| crystal | symmetry | case | method | remark | result |
|---|---|---|---|---|---|
| rhombohedral Rb2K2BeAs2 | R-3m, rhombohedral | - | HSE06 | doubtful | reciprocal of the direction-averaged inverse hole effective mass 1.753 m₀ |
| trigonal Rb3Te2Se | P3, trigonal | - | r2SCAN | - | reciprocal of the direction-averaged inverse hole effective mass 1.485 m₀ |
| orthorhombic GeSbTe | Pnna, orthorhombic | 2D form, 2-layer-thick film | r2SCAN | doubtful | reciprocal of the direction-averaged inverse hole effective mass 0.896 m₀ |
| monoclinic SrCaSCl2 | P2/m, monoclinic | - | vdW-DF-C09 | - | reciprocal of the direction-averaged inverse hole effective mass 1.003 m₀; Voigt–Reuss–Hill shear modulus 15.69 GPa; Hill-averaged Young's modulus 39.80 GPa; largest normal-mode wavenumber at the simulation cell's Brillouin-zone center 267.8 cm-1; mixing enthalpy with respect to R-3m Ca2SCl2 and R-3m Sr2SCl2 7.469 meV atom⁻¹; Poisson's ratio ν_H in the Hill approximation 0.268 |
| monoclinic Cs2Rb2AgAuP2 | C2, monoclinic | - | EV93 | - | reciprocal of the direction-averaged inverse hole effective mass 1.837 m₀ |
| CaAlAsO | P63mc | - | HLE16 | - | reciprocal of the direction-averaged inverse hole effective mass 0.383 m₀ |
| monoclinic CdAl4SbAsP2Se | Pm, monoclinic | - | EV93 | - | reciprocal of the direction-averaged inverse hole effective mass 0.346 m₀ |
| Ba2UMnS2O4 | I4/mmm | - | SOGGA | - | reciprocal of the direction-averaged inverse hole effective mass 1.289 m₀; largest atomic spin magnetic moment 4.255 μ_B |